DFT results

[HSE06] glassy InGaZnO4, interstitial H (charge 0; as H on metal; nearest metals Zn at 1.6 Å, In at 2.0 Å, Zn at 2.5 Å, Zn at 2.7 Å and Ga at 3.0 Å) (remark: not checked against measurements; a learned potential made the glass; the structure isn't a minimum in HSE06): energy relative to the mean of the two neighbouring charge states (positive if this form is never stable, counting only the hydride at -1) = 2.21 eV
[HSE06] a-InGaO (In:Ga = 1:1), O vacancy with one H 3.1 Å away (charge 0; as H on metal; the missing O was bonded to 1 In and 2 Ga; the metals nearest to the vacant site are Ga at 1.9 Å, Ga at 2.2 Å, In at 2.2 Å, Ga at 2.6 Å and Ga at 3.5 Å) (remark: not checked against measurements; a learned potential made the glass; it may ionize in a larger cell): energy relative to the mean of the two neighbouring charge states (positive if this form is never stable) = 1.57 eV